Simulation summary

Calculations on W diffusion along the Rh(111)/Ta-terminated WC-type TaN(0001) coincidence interface (matched at 16:13 surface cells, rotated by 13.9°, TaN strained by 1.5% and 1.5%) with DFT (r2SCAN) (remark: this method missed its lab check; an idealized interface; metastable, as the host can rebuild around the defect) yield a W–V pair migration energy along [-101] (Rh sites) of 2.35 eV and a W–V pair migration energy along [1-21] (Rh sites) of 2.35 eV.